Formula & Symmetry & System & Functional & Remark & Result \\
\hline
ZrPbO3 & #55 & As incorporated on the O sublattice, on the 4e site with 2 Zr + 2 Pb neighbours at a mean 2.33 Å, in the growth that favours it most, with chemical potentials relative to the elements of -0.07 eV for As and -2.35 eV for O & r²SCAN with HSE06 band edges & an unsure finite-size correction; not checked against measurements & formation energy with Fermi level at valence band top (charge +7) -8.03 eV \\
paratellurite (TeO2) & - & interstitial Au, optimal growth conditions for doping, Au at 0 eV on a chemical-potential scale where the pure element is 0 & r²SCAN with HSE06 band edges & a lower state may be missing; not checked against measurements & formation energy with Fermi level at valence band top (charge +2) -0.28 eV; formation energy with Fermi level at valence band top (charge +1) 0.87 eV; formation energy with Fermi level at valence band top (charge 0) 3.87 eV; formation energy with Fermi level at valence band top (charge -1) 5.88 eV; formation energy with Fermi level in mid gap 2.96 eV \\